formula	space group	case	theory	remark	result
quartz (silicon(IV) oxide)	#154	Ge_Si–Zr_Si center, charge -1, spin 1/2, about C1 symmetry, nucleus: O with 1 Si at 1.59 Å and 1 Ge at 1.81 Å, 1.81 Å from the atom with the most spin	r2SCAN on HSE06 geometries	a lower, rearranged state exists; in a test radical the isotropic part was over 25% off the all-electron value	¹⁷O isotropic hyperfine coupling constant -52.2 MHz; anisotropic part b of the ¹⁷O hyperfine interaction (A∥ = a_iso + 2b) -7.19 MHz
the first intermediate in the aqueous cleavage of the Si-Si bond of SiH-Si at a corner of a ten-atom cage cut from silicon and capped with H, as on a (111) face (a cluster model of silicon) by HF2⁻ with NH4⁺	-	3 further explicit waters, etchant at 1 mol/L, its parts already together, associative path; at this point: adduct	B3LYP-D4/C-PCM	-	length of the Si–Si bond to the leaving group 2.349 angstrom; Si–F distance to the incoming group 1.891 angstrom; angle θ between the newly formed bond and the bond to the leaving group (LG) 90 degrees
water-induced Ge–O bond scission in aqueous Ge(SiH3)3-OH (a molecular model of SiGe)	-	direct reaction in pure water with 3 more waters included explicitly, no intermediate adduct	B3LYP-D4/C-PCM	this method missed its lab check	Gibbs energy change at 25 °C on going from the structure at the foot of the ωB97M-V barrier to the one at its top 100.1 kJ mol⁻¹
gaseous SiCl(NMe2)2	-	name: chlorobis(dimethylamido)silicon	binary-encounter-Bethe (BEB) theory on G0W0 levels//ωB97X-D3(BJ)	not checked against measurements	peak position of the electron-impact ionization cross section 70 eV
Hf0.5Zr0.5O2 (Pca2₁) doped with Ce at 12.5% of the cation sublattice	-	Hf14Zr14Ce4O64 SQS supercell, one configuration, matched to the polar phase's (001) plane at -2% biaxial strain, own lowest-energy orientation	HSE06 on r2SCAN+rVV10 geometries	not checked against measurements	calculated bandgap energy (counting any defect levels) 3.92 eV
AlN(10-10) passivated with one OH group per top-layer Al and one H atom per top-layer N	-	reaction O-H* + ZnEt2 → O-ZnEt* + C2H6 (first ligand exchange), simulation cell of area 0.93 nm²	HSE06-D3(BJ)//r2SCAN+rVV10	-	calculated E_gap (thin slab, incl. surface states, before reaction) 5.86 eV; highest occupied level of the slab relative to the vacuum level before the reaction -7.55 eV; E_LUMO of the slab vs. vacuum (before the step) -1.69 eV; calculated electronic gap of the thin slab model with its surface states in the TS structure 4.32 eV; calculated thin-slab Eg including surface states after reaction and desorption of any gaseous byproduct 4.94 eV; slab HOMO energy vs. vacuum after reaction (any gas-phase product removed) -6.72 eV
a-In-Zn-O (cation ratio In:Zn = 1:3)	-	Zn atom (bonded to 4 O; 2.38 Å from the defect) at interstitial H (charge +1; as a hydroxyl; nearest metals Zn at 2.4 Å, Zn at 2.5 Å, In at 2.6 Å, In at 2.7 Å and In at 2.7 Å)	r²SCAN	not checked against measurements; a learned potential made the glass; without the cell's charged background, about 0.2 eV higher per unit of positive charge; with the core hole its sign may differ	Zn 1s binding energy shift in the initial-state approximation, relative to the Zn mean in the pristine film 0.21 eV; initial-state ΔBE(Zn 1s) vs. the same atom without the defect 0.01 eV
amorphous Ga-Zn-O (Ga:Zn = 1:5) containing one interstitial O2 molecule	-	averaged over sites bordering voids	DD-PBE0 + transition-state theory with r2SCAN prefactors	a learned potential made the glass; not checked against measurements; it may sooner change its charge at most sites; a lower hop is often missed; one hop doesn't show how mobile it is	log10 k for the minimum-barrier hop of O2 to a new site (k in s⁻¹), q = 0, at 100 °C -10.9; log10 k for the minimum-barrier hop of O2 to a new site (k in s⁻¹), q = 0, at 250 °C -4.1; log10 k for the minimum-barrier hop of O2 to a new site (k in s⁻¹), q = 0, at 400 °C -0.4
a-InGaZnO4 at a low density of 4.75 g/cm³	-	metal with a share of the trapped electrons at an O vacancy (charge 0)	r²SCAN	such values missed their lab check; a learned potential made the glass; some sites aren't minima in HSE06; some sites include a lasting rearrangement of the glass	⁷¹Ga nuclear quadrupole coupling constant C_Q (mean absolute value, 18 sites with Ga in that position) 18.1 MHz; magnitude of the weakest ⁷¹Ga NMR quadrupolar coupling C_Q among 18 such Ga sites 10.0 MHz; ⁷¹Ga nuclear quadrupole coupling constant C_Q (largest absolute value, 18 sites with Ga in that position) 27.1 MHz; 1σ spread of the ⁷¹Ga NQCC (C_Q, absolute value) across 18 Ga-occupied sites 6.2 MHz
wurtzite gallium mononitride	-	Ca_Ga–S_N center, charge +1, spin 1/2, about Cs symmetry, nucleus: Ga with 4 N at 1.93 to 1.95 Å, 3.34 Å from the atom with the most spin	DD-PBE0 on HSE06 geometries	the isotropic part lacks core polarization	⁶⁹Ga isotropic hyperfine coupling -11.1 MHz; b(⁶⁹Ga) (axial hf term, A∥ = a + 2b) 0.53 MHz
pristine (-111) facet of m-HfO2	-	surface Hf atom (bonded to 6 O, and to N of the adsorbate; 0.8 Å below the adsorbate-free surface's top heavy atom; one of 2 alike) beside intact adsorbed ZrCp(NMe2)3, θ = 0.76 nm⁻²	PBEsol ΔSCF on r2SCAN+rVV10 geometries	its lab check passed, but had no case like this; its calibration, in a metal, may not carry over; less sure for a transition metal in a compound	EB(Hf 4f7/2) (adsorbate-free surface E_vac = 0, calibrated to one experimental line) 21.02 eV
a-Ga-Zn-O (cation ratio Ga:Zn = 5:1)	-	Zn atom (with a share of the trapped electrons; neighbours O at 2.00, 2.08 and 2.18 Å; nearest metal Ga at 2.51 Å; 2.6 Å from the defect) at interstitial H (charge -1; as a hydroxyl; nearest metals Ga at 2.4 Å, Ga at 2.6 Å, Zn at 2.6 Å, Ga at 2.7 Å and Zn at 2.9 Å)	r²SCAN	such values missed their lab check; a learned potential made the glass; metals trap two of the electrons; includes a lasting rearrangement of the glass	C_Q(⁶⁷Zn) -22.4 MHz; asymmetry parameter of the nuclear quadrupole interaction 0.79
non-crystalline In–Ga–Zn oxide with [In]:[Ga]:[Zn] = 4:1:1	-	O atom (bonded to 3 In and 1 Zn; to 3 In without the defect; 2.82 Å from the defect) at interstitial H (charge -1; as H on metal; nearest metals Zn at 1.7 Å, In at 1.8 Å, Ga at 2.8 Å, In at 3.3 Å and In at 3.4 Å)	r²SCAN	not checked against measurements; a learned potential made the glass; usually not the lowest form at this charge; without the cell's charged background, about 0.2 eV higher per unit of positive charge; with the core hole its sign may differ	O 1s binding energy shift in the initial-state approximation, relative to the O mean in the pristine film -0.61 eV; initial-state ΔBE(O 1s) vs. the same atom without the defect -0.11 eV
reaction Ru(acac)2(CO)2* → Ru(acac)2(CO)* + CO* on Ru(10-15)	-	acac: acetylacetonate	harmonic transition-state theory on rev-vdW-DF2	this method missed its lab check on barriers; no saddle, as the path falls straight to the products	log10 of the forward rate coefficient in s⁻¹ at 200 °C 11.7; log10 of the forward rate coefficient in s⁻¹ at 300 °C 11.9; log10 of the forward rate coefficient in s⁻¹ at 400 °C 11.9; log10 of the reverse rate constant in s⁻¹ at 300 °C, per site at unit coverages -10.2; base-10 logarithm of the reactive sticking coefficient at 300 °C 0.0
initial complex of InHF2 with BH3 on the gas-phase ligand-exchange pathway to InH2F + BH2F	-	spin singlet	ωB97X-D3(BJ)	-	In-F bond length (bond that breaks during the reaction) 1.93 angstrom; Mayer bond order (MBO) of the In–F bond cleaved during the reaction 0.89; B-H bond length (bond that breaks during the reaction) 1.30 angstrom; Mayer bond order (MBO) of the B–H bond cleaved during the reaction 0.59; separation of the indium and hydrogen atoms between which the reaction forms a bond 1.94 angstrom; In-H Mayer bond order (bond formed by the reaction) 0.35
the second intermediate in the aqueous cleavage of the Ge-Si bond of GeH(SiH3)(OH)-SiH3 (a cluster model of SiGe) by water (helped by NH3)	-	3 further explicit waters, etchant at 1 mol/L, associative path; at this point: with the bond broken and a new group on the center	B3LYP-D4/C-PCM	-	Ge(central)–Si(leaving) bond length 4.287 angstrom
pristine Mo(110)	-	band of the symmetric Mo-F stretch of F bonded to three Mo (3 modes per cell) at the reacting site after the step WF4* → WF3* + F* (earlier: WF6 dissociates at its bond to F, then the fragment gives F to the face), simulation cell of 1.1 nm²	GGA-PBEsol	not checked against measurements; the product may have lower forms	IR intensity per cell with the field normal to the surface 7.4 km/mol
aqueous conversion of [Ti(C5H7O2)2(H2O)2]²⁺ (octahedral, singlet, ligand bound by 4 carbonyl O) to [Ti(C5H7O2)(C5H8O2)(OH)(H2O)2]²⁺ (capped octahedral, singlet, ligand bound by 4 carbonyl O, protonated at C)	-	balanced by liquid water; ligand, in any protonation state: acetylacetonate	ωB97M-V/SMD//B3LYP-D4 with 12 explicit outer waters and a learned potential's vibrations	not checked against measurements; unsure by about 10 kJ/mol	standard Gibbs energy change at 25 °C 35.0 kJ mol⁻¹
amorphous In-Ga-Zn oxide (In:Ga:Zn = 2:1:3)	-	O atom (neighbours Zn at 1.95 Å (which has 2 O), Zn at 2.06 Å (4 O), In at 2.23 Å (6 O), In at 2.28 Å (6 O); 3.77 Å from the defect) at an O vacancy holding one H (charge 0; as H on metal; the missing O was bonded to 1 In and 2 Zn; nearest metals Zn at 1.9 Å, In at 2.2 Å, Zn at 2.2 Å, In at 2.8 Å and Zn at 3.1 Å)	LAK on r2SCAN geometries	not checked against measurements; a learned potential made the glass; it may ionize in a larger cell; this form is never the stable one in HSE06	¹⁷O isotropic hfcc -64.7 MHz; principal ¹⁷O hyperfine coupling constant of smallest magnitude -54.7 MHz; ¹⁷O HFC tensor principal value of intermediate magnitude -54.9 MHz; principal ¹⁷O HFCC (largest in magnitude) -84.5 MHz
hydroxylated α-Al2O3(0001) slab carrying 15.3 bridging OH groups per square nanometer of surface	-	N atom (in C12H29N3Ta; bonded to C and Ta) of the adsorbed product of the step O-H* + Ta(NtBu)(NEt2)3 → O-Ta(NtBu)(NEt2)2* + HNEt2, θ = 0.73 nm⁻²	r2SCAN ΔSCF on r2SCAN+rVV10 geometries	not checked against measurements; the product may have lower forms	core-level N 1s binding-energy shift (relative to N bonded to C and Ta in gaseous Ta(NtBu)(NEt2)3) -1.24 eV; initial-state part of the N 1s shift (relative to N bonded to C and Ta in gaseous Ta(NtBu)(NEt2)3) -0.50 eV; final-state (screening) part of the N 1s shift (relative to N bonded to C and Ta in gaseous Ta(NtBu)(NEt2)3) -0.74 eV
wurtzite GaN with Mg on 16.7% of the cation sites and Ti on 16.7% of the cation sites	-	(0001) film at 0% biaxial strain, one quasi-random Ga32Mg8Ti8N48 cell, uniform polarization reversal through the layered hexagonal structure	r²SCAN	not checked against measurements	energy barrier to polarisation reversal, ΔEb 375.7 meV per formula unit; energy difference between the reversed and initial states at fixed dopant positions 1.2 meV per formula unit; spontaneous polarization Ps (half the switched charge along c) 126.9 μC/cm²
gaseous CuCl(vtms)	-	name: chloro(vinyltrimethylsilane)copper	binary-encounter-Bethe (BEB) theory on G0W0 levels//ωB97X-D3(BJ)	not checked against measurements	Maxwellian electron-impact ionization rate coefficient at Te = 2 eV 4.8e-16 m³/s; Maxwellian electron-impact ionization rate coefficient at Te = 3 eV 4e-15 m³/s; Maxwellian electron-impact ionization rate coefficient at Te = 5 eV 2.7e-14 m³/s; Maxwellian electron-impact ionization rate coefficient at Te = 10 eV 1.5e-13 m³/s
short-circuited Ru(0001)/ZrO2(111)/Ru(0001) capacitor with a polar Pca2_1 film	-	6 cation planes thick, hcp Ru strained to fit the film, abrupt single-domain model, polarization counted from cubic fluorite, with 1/2 O added and 1/2 H added for each outermost cation at its top interface, polarized away from the top interface	TASK on r2SCAN+rVV10 geometries	not checked against measurements	change in electron barrier height at the top interface relative to the stoichiometric interface 0.41 eV
a-In-Ga-O (cation ratio In:Ga = 1:5)	-	O atom (bonded to 3 Ga; 3.90 Å from the defect) at interstitial H (charge -1; as a hydroxyl; nearest metals Ga at 2.2 Å, Ga at 2.3 Å, In at 2.7 Å, Ga at 3.3 Å and Ga at 3.6 Å)	LAK on r2SCAN geometries	such values missed their lab check; a learned potential made the glass; the structure isn't a minimum in HSE06; it may ionize in a larger cell; metals trap two of the electrons, and in HSE06 such forms are almost never as stable as charge +1	¹⁷O C_Q 5.80 MHz
reaction Ni(tmeda)Cl2* + Al* → Ni(tmeda)Cl* + AlCl* on Al-terminated NiAl(100)	-	tmeda: tetramethylethylenediamine	harmonic transition-state theory on optB88-vdW//rev-vdW-DF2	the same calculation in rev-vdW-DF2 missed its lab check on barriers; the barrier may be too low, as DFT didn't follow the whole path; the barrier may be far too high, as the path may not begin at the reactant's lowest pose	log10 of the forward rate constant in site⁻¹ s⁻¹ at 200 °C and unit coverages 2.5; log10 of the forward rate constant in site⁻¹ s⁻¹ at 300 °C and unit coverages 4.6; log10 of the forward rate constant in site⁻¹ s⁻¹ at 400 °C and unit coverages 6.0; log10 of the reverse rate constant in s⁻¹ at 300 °C, per site at unit coverages 4.0
a-Ga-Zn-O (cation ratio Ga:Zn = 1:2)	-	Zn atom (bonded to 4 O; 3.70 Å from the defect) at an O vacancy with one H 2.8 Å away (charge -1; as H on metal; the missing O was bonded to 3 Ga; the metals nearest to the vacant site are Ga at 1.5 Å, Ga at 1.6 Å, Ga at 2.5 Å, Zn at 3.3 Å and Zn at 3.7 Å)	r²SCAN	such values missed their lab check; a learned potential made the glass; metals trap two of the electrons, and in HSE06 such forms are almost never as stable as charge +1	C_Q(⁶⁷Zn) 12.4 MHz; asymmetry parameter of the nuclear quadrupole interaction 0.80
rhodium aluminide (RhAl)	#221	Mn in solid solution, chemical potentials bounded by the elemental phases or spontaneous vacancy formation, competing compounds not considered	optB86b-vdW on r2SCAN geometries	the same calculation in r2SCAN missed its lab check	equilibrium activation energy Q for diffusion via Al vacancies in the Rh-rich limit, measured from its lowest-energy site 2.61 eV; equilibrium activation energy for diffusion by the Al vacancy mechanism, relative to its most stable site (Al-rich limit) 5.83 eV
bare Al(111)	-	surface Al atom (bonded to 6 Al, and to N of the adsorbate; 0.6 Å above the adsorbate-free surface's top heavy atom; one of 2 alike) beside intact adsorbed ZrCp(NMe2)3, coverage 0.91 per nm²	r2SCAN ΔSCF on r2SCAN+rVV10 geometries	its lab check passed, but had no case like this; partly dissociated, with a bond stretched by over 18%	Al 2p3/2 binding energy (referenced to the Fermi level, calibrated to one measured line) 72.92 eV; Al 2p3/2 CLS relative to the substrate component 0.27 eV; Al 2p3/2 initial-state shift vs. the substrate line 0.22 eV; relaxation contribution to the Al 2p3/2 chemical shift with respect to the substrate peak 0.05 eV
single H atom on a pristine freestanding 1H-MoS2 monolayer	-	at its landing site	RPBE-D3(0) on r2SCAN+rVV10 geometries	-	net spin magnetisation 1 μ_B
RuTi	Pm-3m	interstitial Cl, most stable site, Cl next to 2 Ru and 4 Ti	r²SCAN	-	Cl Bader charge -0.98 e; Bader atomic volume of chlorine 13.2 Å^3
clean iridium (111) surface	-	ordered monolayer of the carboxylic acid C13H23F3O2 (R-COOH → RCOO* + ½ H2, R = 12,12,12-trifluorododecyl), Γ = 4.49 molecules nm⁻², 2/cell	rev-vdW-DF2	not checked against measurements	work function of the bare surface 5.78 eV
non-crystalline In–Ga–Zn oxide with [In]:[Ga]:[Zn] = 3:2:1	-	O atom (bonded to 2 In and 2 Ga; 3.29 Å from the defect) at interstitial H (charge -1; as H on metal; nearest metals In at 1.8 Å, In at 2.2 Å, Ga at 3.0 Å, Zn at 3.6 Å and In at 3.7 Å)	r²SCAN	such values missed their lab check; a learned potential made the glass; usually not the lowest form at this charge; includes a lasting rearrangement of the glass	¹⁷O C_Q 3.31 MHz; asymmetry parameter of the nuclear quadrupole interaction 0.60